[LAK on r2SCAN geometries] amorphous InGaZnO4 of low density (4.75 g/cm³), O atom (bonded to 3 In at 2.12 to 2.19 Å), defect-free, quenched sample 1 (remark: such values missed their lab check; a learned potential made the glass): C_Q(¹⁷O) = 4.61 MHz